According to r2SCAN, LaMnPdSi$_2$ (I$\bar{4}$m2, tetragonal) has a perceptual lightness L* of 75, an a* of -3, a b* of 1 and a chroma (C*$_{ab}$) of 3. At the r2SCAN level, Ca$_4$Ag$_2$Au$_5$ (P2/m, monoclinic) shows a perceptual lightness L* of 80, an a* of -1, a b* of 3 and a chroma (C*$_{ab}$) of 4. At the r2SCAN level, Sc$_6$Ru$_5$Ga (Immm, orthorhombic) shows a perceptual lightness L* of 73, an a* of 1, a b* of 5 and a chroma (C*$_{ab}$) of 5. At the r2SCAN level, La$_2$Ag$_3$Zn$_2$ (Cmcm, orthorhombic) shows a perceptual lightness L* of 82, an a* of 0.00, a b* of 5 and a chroma (C*$_{ab}$) of 5. At the r2SCAN level, AcPd2Al3 (P6/mmm) shows a perceptual lightness L* of 80, an a* of 1, a b* of 7 and a chroma (C*$_{ab}$) of 7. At the r²SCAN+rVV10 level, Ba$_4$IrBr$_4$ (C2/m, monoclinic) shows a perceptual lightness L* of 52, an a* of 2, a b* of -7 and a chroma (C*$_{ab}$) of 8. At the r2SCAN level, Mg$_9$In$_2$Bi (P4/mmm, tetragonal) shows a perceptual lightness L* of 91, an a* of -1, a b* of 0.00 and a chroma (C*$_{ab}$) of 1. At the r2SCAN level, In$_{14}$SnBi (P4/mmm, tetragonal) shows a perceptual lightness L* of 95, an a* of 0.00, a b* of 0.00 and a chroma (C*$_{ab}$) of 0.00. According to r2SCAN, CuZnAl (Pnma) has a perceptual lightness L* of 83, an a* of 6, a b* of 3 and a chroma (C*$_{ab}$) of 7. According to r2SCAN, Ca$_2$MgIn$_3$ (Fmmm, orthorhombic) has a perceptual lightness L* of 83, an a* of -1, a b* of 5 and a chroma (C*$_{ab}$) of 5. According to r2SCAN, Ca$_2$Ir$_2$Al$_3$ (C2/m, monoclinic) has a perceptual lightness L* of 75, an a* of -1, a b* of 4 and a chroma (C*$_{ab}$) of 4. According to r2SCAN, YCu$_2$Ga (P6$_3$/mmc, hexagonal) has a perceptual lightness L* of 74, an a* of -7, a b* of 6 and a chroma (C*$_{ab}$) of 9. According to r2SCAN, Ru$_2$Ir (Cmcm, orthorhombic) has a perceptual lightness L* of 86, an a* of -2, a b* of -3 and a chroma (C*$_{ab}$) of 4. At the r2SCAN level, CaTiPt$_2$Zn (I$\bar{4}$m2, tetragonal) shows a perceptual lightness L* of 72, an a* of 5, a b* of -3 and a chroma (C*$_{ab}$) of 6. According to r2SCAN, La$_2$RhGe$_2$ (C2/m, monoclinic) has a perceptual lightness L* of 74, an a* of -2, a b* of 0.00 and a chroma (C*$_{ab}$) of 2. At the r2SCAN level, Ti$_6$AuC$_4$ (Cmcm, orthorhombic) shows a perceptual lightness L* of 73, an a* of 1, a b* of -2 and a chroma (C*$_{ab}$) of 2.